formula  symmetry  case  method  remark  result
Sc4AsTe3(201)  Cmmm, orthorhombic  Sc-terminated, with Sc2AsTe3 beneath  r²SCAN  -  work function Φ 3.39 eV
MgSn2O5  Cmcm, orthorhombic  Fe(Sn)  HSE  further charges may be stable  (1+/0) charge transition level above the VBM 0.61 eV; (1+/0) charge transition level below the CBM 2.99 eV; (0/1-) charge transition level above the VBM 1.48 eV; (0/1-) charge transition level below the CBM 2.12 eV